- Ni2Al5 (P63/mmc), neutral Al-on-Ni antisite (12-fold site), 28-atom cell: DFT-LDA electronic density of states near the Fermi level (within about 0.4 eV) 0.340 states/eV per atom
- trigonal Zr₂S₃Te (P3m1), I_S (site 1 of 3), +3% biaxial strain in the (0001) plane (indexed on the ordered cell), 1 in 12: optB86b-vdW (remark: doubtful: the average over energy may be far from the value at the Fermi level itself, and can even change the other way) electronic density of states near the Fermi level (within about 0.4 eV) 0.469 states/eV per atom
- monoclinic CaMn₂Si₄O₁₂ (C2), V_O⁰ (site 2 of 6), simulation box of 38 atoms: r2SCAN meta-GGA electronic density of states near the Fermi level (within about 0.4 eV) 0.016 states/eV per atom, net magnetic moment of the simulation cell (spin only) 16 μB, max. atomic spin moment m_s 3.274 μB
- rhombohedral Al₃In (R3̄m), Hᵢ⁰, -1.5% biaxial strain in the (111) plane, 36-atom supercell: DFT (PBE) electronic density of states near the Fermi level (within about 0.4 eV) 0.429 states/eV per atom
- tetragonal Fe₂CoNi₂ (I4/mmm), Ga_Ni, substitution level 1/10: r2SCAN meta-GGA electronic density of states near the Fermi level (within about 0.4 eV) 0.780 states/eV per atom, spin polarization near E_F -61.42 %, net magnetic moment of the simulation cell (spin only) 40.99 μB, max. atomic spin moment m_s 2.849 μB
- tetragonal BaMg₄Si₃ (P4/mmm), V_Si⁰ (8-fold site), simulation box of 32 atoms: DFT (PBE) electronic density of states near the Fermi level (within about 0.4 eV) 0.263 states/eV per atom
- trigonal Nb₂N (P3̄m1): DFT (PBE) electronic density of states near the Fermi level (within about 0.4 eV) 0.463 states/eV per atom
- hexagonal Nb₂CN (P6̄m2), Sb_Nb, dopant: Sb, 25%: revTPSS electronic density of states near the Fermi level (within about 0.4 eV) 0.441 states/eV per atom
- trigonal MgCd (P3m1), ε_biaxial = +1.5%, strain plane (0001): r2SCAN meta-GGA electronic density of states near the Fermi level (within about 0.4 eV) 0.341 states/eV per atom
- monoclinic ZrMo₂S₆ (Cm): optB88-vdW electronic density of states near the Fermi level (within about 0.4 eV) 0.516 states/eV per atom
- hexagonal CaCuP (P6₃/mmc), Mg_Cu, substitution level 1/8: DFT (PBE) (remark: doubtful) electronic density of states near the Fermi level (within about 0.4 eV) 0.225 states/eV per atom
- TaNbW₂S₈, Ta_W⁰ in a sheet, simulation box of 36 atoms: DFT (PBE) electronic density of states near the Fermi level (within about 0.4 eV) 0.442 states/eV per atom
- orthorhombic CoNi₂Si₆ (Immm), Al_Si (next to 2 Co and 2 Ni), substitution level 1/24: DFT (PBE) electronic density of states near the Fermi level (within about 0.4 eV) 0.174 states/eV per atom
- orthorhombic Ti₃VSi₈ (C222), Hf_Ti (site 2 of 2), substitution level 1/6: DFT (PBEsol) electronic density of states near the Fermi level (within about 0.4 eV) 0.306 states/eV per atom
- NbWSSe3 (P3m1): GFN1-xTB (tight binding) electronic density of states near the Fermi level (within about 0.4 eV) 0.561 states/eV per atom
- trigonal TiNb₃Al₂C₂ (P3m1), V_Al⁰ (next to 6 Al and 6 Nb), simulation box of 32 atoms: DFT (PBE) electronic density of states near the Fermi level (within about 0.4 eV) 0.452 states/eV per atom
- cubic PtPdSi (F4̄3m): DFT (PBE) electronic density of states near the Fermi level (within about 0.4 eV) 0.418 states/eV per atom
- TaVN2 (Cm), C substituting for N (site 2 of 6), 8.33% C: revPBE electronic density of states near the Fermi level (within about 0.4 eV) 0.192 states/eV per atom
- rhombohedral Cd₂SSe (R3̄m), As_Se, substitution level 1/7: DFT (PBE) (remark: doubtful) electronic density of states near the Fermi level (within about 0.4 eV) 0.235 states/eV per atom
- TiTaNb2N4 (P3m1), neutral Ti vacancy, under +1.5% of biaxial strain in the (0001) plane, 32-atom cell: DFT (PBEsol) (remark: doubtful: the average over energy may be far from the value at the Fermi level itself, and can even change the other way) electronic density of states near the Fermi level (within about 0.4 eV) 0.281 states/eV per atom
- monoclinic HfZrN₂ (Pm), O_N (site 1 of 6), substitution level 1/12: DFT (PBEsol) electronic density of states near the Fermi level (within about 0.4 eV) 0.313 states/eV per atom
- hexagonal TaNb₅As₆ (P6̄m2): LAK electronic density of states near the Fermi level (within about 0.4 eV) 0.219 states/eV per atom
- monoclinic TaNbW₂ (P2/m), Nb_W⁰, simulation box of 32 atoms: DFT-LDA electronic density of states near the Fermi level (within about 0.4 eV) 0.680 states/eV per atom
- AlB2-type NbB2 (P6/mmm), neutral B interstitial, 24-atom cell: r2SCAN meta-GGA electronic density of states near the Fermi level (within about 0.4 eV) 0.282 states/eV per atom
- Zr3MoC4 (R-3m), B substituting for C (next to 3 Mo and 3 Zr), 25% B: DFT (PBEsol) electronic density of states near the Fermi level (within about 0.4 eV) 0.261 states/eV per atom
- Ba2PdO3 (Immm), P substituting for O (next to 1 Pd), 1 in 15: MS2 electronic density of states near the Fermi level (within about 0.4 eV) 0.233 states/eV per atom
- trigonal HfTa₂C₃ (P3̄m1), B_C (next to 3 Hf and 3 Ta), substitution level 1/12: DFT (PBE) electronic density of states near the Fermi level (within about 0.4 eV) 0.271 states/eV per atom
- SnSi3Ge4 (P3m1): DFT (PBE) electronic density of states near the Fermi level (within about 0.4 eV) 0.094 states/eV per atom
- 2H-TaS₂, Bi_S, substitution level 1/16: PBE+D3(BJ) electronic density of states near the Fermi level (within about 0.4 eV) 0.569 states/eV per atom
- zinc-blende SnGe, In_Sn, dopant: In, 12.5%: r2SCAN meta-GGA electronic density of states near the Fermi level (within about 0.4 eV) 0.170 states/eV per atom
- orthorhombic Ti₄CN₃ (Cmmm): r2SCAN meta-GGA electronic density of states near the Fermi level (within about 0.4 eV) 0.352 states/eV per atom
- trigonal Ga₅AlN₄P₂ (P3m1): DFT (PBE) electronic density of states near the Fermi level (within about 0.4 eV) 0.067 states/eV per atom